DFT results

We ran HSE on neutral antisite Si on the Ga sublattice in PtGaSi [F-43m, #216] (48-atom cell) (remark: doubtful) and found that its density of states within about 0.4 eV of the Fermi level is 0.325 states/eV per atom.

When TaRh2Ni [P4/mmm] is calculated with r²SCAN, the density of states within about 0.4 eV of the Fermi level is 0.642 states/eV per atom.

We ran r²SCAN+rVV10 on Pd5S2 [P-1] and found that its density of states within about 0.4 eV of the Fermi level is 0.562 states/eV per atom.

We ran r²SCAN on the neutral vanadium vacancy in VIrRh<sub>2</sub> [P4/mmm, #123] (32-atom cell) and found that its density of states within about 0.4 eV of the Fermi level is 0.757 states/eV per atom.